ScIn3O6 (space group R3, No. 146), ε_[11-20] = -2%, uniaxial by MACE-MPA-0 (machine-learned potential) -> strain energy 2.896 meV atom⁻¹, axial stress under uniaxial loading (tensile positive) -3.490 GPa
W6GaAl (space group Pm-3), -2.4% uniaxial strain along [110] by PET-MAD-S 1.6 (machine-learned potential) -> strain energy 8.224 meV atom⁻¹, axial stress under uniaxial loading (tensile positive) -7.275 GPa
Fe2Ni (space group P-3m1, No. 164), +1% (0001) biaxial strain by PET-OMat-S (machine-learned potential) -> strain energy 2.217 meV atom⁻¹, mean biaxial stress (tension positive) 3.026 GPa
VSnSe4, sheet, -1.6% biaxial strain in its plane by SevenNet-0 (machine-learned potential) -> strain energy 2.924 meV atom⁻¹, avg. in-plane σ2D (tension > 0) -0.766 N/m